Computed values

[DFT-r2SCAN] indium gallium zinc oxide [R3m, rhombohedral], As_In, modeled as ordered, charge state q = +2: As displacement from the ideal lattice site = 0.02 Å